Computed values

compound  space group  system  method  remark  result  measured
LiMnSb2  P4/nmm, tetragonal  fixed MgMnSb2 cell  AM05  -  net moment 0.00 μB per atom  -
FeMnNi  Imm2, orthorhombic  -  DFT-PBEsol  doubtful  longest distance from Mn to its first shell of neighbours 2.479 Å  -
Ge2N2O  Cmc21  -  HSE06@PBE  -  calculated band gap 4.09 eV  -
BiSb3Se6  -  free-standing 2D crystal  HSE06@PBE  -  calculated band gap 1.05 eV  -
ScInGa2O6  R3  +3% shear strain between [1-100] and [11-20]  DFT-PBEsol  doubtful  hole mass (harmonic mean over directions) 1.838 m_e  -
AlGaN2  Pmn21, orthorhombic  ε_[100] = +2.4%, uniaxial  DFT-PBE  -  longest distance from Al to its first shell of neighbours 1.930 Å; mean transverse strain -0.573 %  -
cubic SrTiO3  Pm-3m  -  DFT-PBE  -  calculated smallest direct gap 2.174 eV  smallest direct gap = 3.75 eV (cubic perovskite, Γ-Γ)
In2STe  Fdd2, orthorhombic  -  DFT-PBE  -  energy of formation -0.37 eV per atom  -
Co4GeSi3  R3, rhombohedral  -2% isotropic strain within the (10-10) plane  GFN1-xTB (tight binding)  -  energy relative to the unstrained cell 8.765 meV/atom; mean in-plane stress, positive in tension -6.172 GPa  -
AgCuCoSn  F-43m  at 10 GPa  DFT-PBEsol  -  calculated band gap 0.00 eV  -
CoMnNi6  P4/mmm, tetragonal  -0.8% isotropic strain within the (001) plane  MEAM (force field)  -  energy relative to the unstrained cell 1.076 meV/atom; mean in-plane stress, positive in tension -1.931 GPa  -
CHfNTi  P4/mmm, tetragonal  -2% isotropic strain within the (001) plane  DFT-PBEsol  -  lowest optical phonon at the zone centre (negative if imaginary) 229.8 cm⁻¹  -